Simulation summary

2H-WS2 in P63/mmc, interstitial Li by r2SCAN+rVV10 -> Bader charge of the Li atom in charge state +1 0.89 e
cubic La2O3 in Ia-3, interstitial Li by r2SCAN -> Bader charge of the Li atom in charge state +1 0.87 e
α-silicon nitride in No. 159, interstitial Li atom (Li_i) by r2SCAN (remark: may be far off, from a poor partition) -> Bader charge of the Li atom in charge state +1 0.91 e
LiF(100) facet, top Li atom (originally bonded to 5 F) carrying 1 NMe2 (the surface has 1 F fewer), 1.18 nm² surface cell by r2SCAN+rVV10 -> QTAIM charge of the Li atom 0.91 e, total Bader charge of the ligands -0.89 e, outward shift of the Li atom 0.23 Å, length of the shortest bond between Li and a surface atom 2.01 Å, no. of Li-surface bonds left 4
Li atom at an interstitial site inside a suspended 2H-WSe2 monolayer by HSE06 (remark: the same atoms are lower as another defect; such sites, shapes and spins missed their lab check) -> QB(Li) at q = -2 0.79 e
HfO2 in Pca21, interstitial Li by r2SCAN -> Bader charge of the Li atom in charge state +1 0.86 e
sphalerite zinc selenide, substitutional Li impurity at the Zn site (Li_Zn) by r2SCAN -> Bader charge of the Li atom in charge state -1 0.87 e
GeSi3 in P-4m2, Li on Si's site, an ordered alloy, on the 2g site with 2 Si + 2 Ge neighbours at a mean 2.38 Å by r2SCAN (remark: may be far off, from a poor partition) -> Bader charge of the Li atom in charge state 0 0.83 e, Bader charge of the Li atom in charge state -2 0.81 e